Task: estimate the DFT-r2SCAN result for CaAuSi in P63/mmc.
Answer: DOS at the Fermi level 0.44 per eV per atom

Task: estimate the r²SCAN+rVV10 result for C7H9N3S in P21/c.
Answer: closest H–N contact distance 1.02 Å, closest C–H contact distance 1.08 Å, closest C–N contact distance 1.34 Å, shortest C–C bond length 1.39 Å and closest C–S contact distance 1.70 Å

Q: What does DFT-r2SCAN give for Ba$_{3}$ScGa$_{2}$O$_{8}$ in C2/m?
A: The average Ba Bader charge is 1.59 e, the average Sc Bader charge is 2.11 e, the average Ga Bader charge is 1.86 e and the average O Bader charge is -1.32 e.

Q: What does DFT-HSE06 give for BaGeF$_{6}$ in R-3m?
A: The calculated electronic band gap is 8.56 eV.

Task: estimate the DFT-r2SCAN result for CaAg$_{3}$F$_{12}$ in R-3c.
Answer: mean Bader atomic volume of silver 16.0 Å^3, mean Bader atomic volume of calcium 11.8 Å^3 and mean Bader atomic volume of fluorine 15.8 Å^3

Task: estimate the DFT-r2SCAN result for Sr5Ga5Bi in P-6m2.
Answer: mean Bader atomic volume of strontium 22.0 Å^3, mean Bader atomic volume of gallium 27.0 Å^3 and mean Bader atomic volume of bismuth 61.9 Å^3

Q: What does r²SCAN+U give for Na$_{4}$NiCo$_{3}$O$_{8}$ in R-3m?
A: The ΔE$_{f}$ is -1.48 eV per atom.

Task: estimate the DFT-r2SCAN result for MgPdPt3 in P21/m.
Answer: calculated E$_{g}$^SOC 0.00 eV

Task: estimate the DFT-r2SCAN result for Pd$_{3}$CuAu$_{12}$ in P4/mmm.
Answer: worst-axis ρ$_{0λ}$ 10.7 ×10⁻¹⁶ Ω m²

Q: What does r²SCAN+rVV10 give for BaAuSbTe3 in P21/m?
A: The Ba-site V$_{zz}$ is 3.43 ×10²¹ V/m², the quadrupole asymmetry parameter for barium is 1, the Ba quadrupolar coupling magnitude is 19.6 MHz, the highest NQR transition frequency for Ba is 11.3 MHz, the Sb-site V$_{zz}$ is -6.53 ×10²¹ V/m² and the quadrupole asymmetry parameter for antimony is 0.03.

Q: What does DFT-r2SCAN give for Cu$_{4}$InGa in C2/m?
A: The plasma frequency is 7.09 eV, the root-mean-square Fermi velocity is 9.83 ×10⁵ m/s, the product of electrical resistivity ρ and carrier mean free path λ is 10.1 ×10⁻¹⁶ Ω m², the minimum plasma energy ħω_p is 5.96 eV, the maximum plasma frequency is 7.62 eV and the figure of merit ρλ along the optimal transport axis is 9.01 ×10⁻¹⁶ Ω m².

Q: What does DFT-HSE06 give for Rb3TbY2S6 in C2/m (remark: 4f levels left out)?
A: The calculated direct gap E$_{g}$^dir is 3.63 eV.